{"formula": "hexagonal SrGaSi", "sg": "P-6m2, no. 187", "case": "(11-20) surface plane, 4.2 Å thick film", "xc": "PBEsol", "E_vac − E_F [eV]": 3.47}
{"formula": "CuAlGe", "sg": "F-43m", "case": "(110) surface, 4.1 Å film", "xc": "LDA", "remark": "doubtful", "E_vac − E_F [eV]": 4.69}
{"formula": "orthorhombic TiWSi", "sg": "Pnma, no. 62", "case": "(001) surface plane, 8.0 Å thick film", "xc": "PBEsol", "E_vac − E_F [eV]": 4.59}
{"formula": "orthorhombic CaCuAl", "sg": "Pnma, no. 62", "case": "(100) surface plane, 10.5 Å thick film", "xc": "GAM", "E_vac − E_F [eV]": 3.74}
{"formula": "orthorhombic NbW2Mo4", "sg": "Fmmm, no. 69", "case": "(100) surface plane, 4.7 Å thick film", "xc": "r2SCAN", "E_vac − E_F [eV]": 3.91}
{"formula": "hexagonal WCoGe", "sg": "P-62m, no. 189", "case": "(10-10) surface plane, 10.4 Å thick film", "xc": "PBEsol", "remark": "doubtful: the cells may differ in a second way, such as a distortion that only some of them made, so their differences needn't come from the stated change", "E_vac − E_F [eV]": 4.34}
{"formula": "hexagonal Ca6Pd2Ge", "sg": "P-62m, no. 189", "case": "(10-10) surface plane, 13.4 Å thick film", "xc": "optB88-vdW", "E_vac − E_F [eV]": 2.57}
{"formula": "Hf6CuTe2", "case": "(10-10)-oriented film, around 13 Å in thickness, indices relative to the ordered structure's axes, outermost Hf exchanged for Ti", "xc": "r2SCAN", "remark": "doubtful: the cells may be in different spin or electronic states, so their differences needn't come from the stated change", "E_vac − E_F [eV]": 3.48}
{"formula": "tetragonal Mn2NiAl3", "sg": "P4/mmm, no. 123", "case": "(110) surface plane, 3.9 Å thick film", "xc": "HSE06", "E_vac − E_F [eV]": 4.50}
{"formula": "tetragonal BaSrMg2Bi4", "sg": "I4mm, no. 107", "case": "(100) surface plane, 11.6 Å thick film", "xc": "PBEsol", "E_vac − E_F [eV]": 3.69}
{"formula": "tetragonal Ti5Fe4Ga", "sg": "P4/mmm, no. 123", "case": "(101) surface plane, 5.7 Å thick film", "xc": "PBEsol", "E_vac − E_F [eV]": 4.00}
{"formula": "triclinic Ag7Al3", "sg": "P-1, no. 2", "case": "(100) surface plane, 7.8 Å thick film", "xc": "r2SCAN", "remark": "doubtful", "E_vac − E_F [eV]": 4.29}
{"formula": "Hf2ZrIrAu2Al3", "sg": "Amm2", "case": "(010) surface, 11.6 Å film", "xc": "TM", "E_vac − E_F [eV]": 3.74}
{"formula": "Fe3As", "sg": "Pm-3m", "case": "(111) surface, 8.3 Å film", "xc": "PBEsol", "E_vac − E_F [eV]": 4.57}
{"formula": "rhombohedral Mg3Zr2", "sg": "R-3m, no. 166", "case": "(10-11) surface plane, 11.0 Å thick film", "xc": "HSE06", "E_vac − E_F [eV]": 3.70}
{"formula": "Sb2SeTe2", "case": "neutral V_Sb (next to 2 Se and 4 Te) in a sheet, 20 atoms per supercell", "xc": "rVV10", "remark": "doubtful", "E_vac − E_F [eV]": 5.04}
{"formula": "MgZn2-type CaCd2", "case": "(10-10) surface plane, 15.4 Å thick film", "xc": "v2-sregTM", "E_vac − E_F [eV]": 3.25}
{"formula": "hexagonal HfNi6Si6", "sg": "P6/mmm, no. 191", "case": "(10-11) surface plane, 11.1 Å thick film", "xc": "r2SCAN", "E_vac − E_F [eV]": 4.97}
{"formula": "YPo", "sg": "Fm-3m", "case": "(10-10) surface, 6.3 Å film", "xc": "PBEsol", "E_vac − E_F [eV]": 3.36}
{"formula": "tetragonal NpPd2Ge2", "sg": "I4/mmm, no. 139", "case": "(100) surface plane, 6.2 Å thick film", "xc": "PBEsol", "E_vac − E_F [eV]": 4.05}
{"formula": "tetragonal BaCo2Ge2", "sg": "I4/mmm, no. 139", "case": "(100) surface plane, 5.9 Å thick film", "xc": "r2SCAN", "E_vac − E_F [eV]": 3.29}
{"formula": "rhombohedral BaLa2Co", "sg": "R3m, no. 160", "case": "(11-20) surface plane, 4.1 Å thick film", "xc": "vdW-DF-cx", "E_vac − E_F [eV]": 1.47}
{"formula": "orthorhombic TiTaB3", "sg": "Cmcm, no. 63", "case": "(001) surface plane, 9.2 Å thick film", "xc": "PBEsol", "E_vac − E_F [eV]": 4.31}
{"formula": "tetragonal TiTaWAl", "sg": "P4mm, no. 99", "case": "(110) surface plane, 9.2 Å thick film", "xc": "r2SCAN", "E_vac − E_F [eV]": 4.87}
{"formula": "tetragonal VCo3Ga2", "sg": "P4/mmm, no. 123", "case": "(110) surface plane, 11.4 Å thick film", "xc": "HSE06", "E_vac − E_F [eV]": 4.74}
{"formula": "hexagonal CaCuBi", "sg": "P-62m, no. 189", "case": "(10-10) surface plane, 18.6 Å thick film", "xc": "r²SCAN+D3(BJ)-ATM", "E_vac − E_F [eV]": 2.45}
{"formula": "TiPd2", "sg": "I4/mmm", "case": "(001) surface, 8.6 Å film", "xc": "r²SCAN+SOC", "E_vac − E_F [eV]": 4.63}
{"formula": "hexagonal Ti4AuZnC2", "sg": "P-6m2, no. 187", "case": "(11-20) surface plane, 7.6 Å thick film", "xc": "PBEsol", "E_vac − E_F [eV]": 3.48}
{"formula": "tetragonal Rh2Pt", "sg": "I4/mmm, no. 139", "case": "(100) surface plane, 4.1 Å thick film", "xc": "HSE06", "E_vac − E_F [eV]": 4.65}
{"formula": "tetragonal Ir2Rh", "sg": "I4/mmm, no. 139", "case": "(100) surface plane, 4.0 Å thick film", "xc": "r2SCAN", "E_vac − E_F [eV]": 4.60}
{"formula": "monoclinic In3BiSe", "sg": "P2_1/m, no. 11", "case": "(100) surface plane, 13.0 Å thick film", "xc": "HISS+SOC", "remark": "doubtful", "E_vac − E_F [eV]": 4.51}
{"formula": "monoclinic In3Se2S2", "sg": "C2/m, no. 12", "case": "(001) surface plane, 19.9 Å thick film", "xc": "PBEsol+D3(BJ)", "E_vac − E_F [eV]": 4.69}